Computed values

Q: What does DFT (r2SCAN) give for a (01-12) slab of Y2Mn5Co12 (R-3m, #166)?
A: The γ_surf is 1.8 J/m².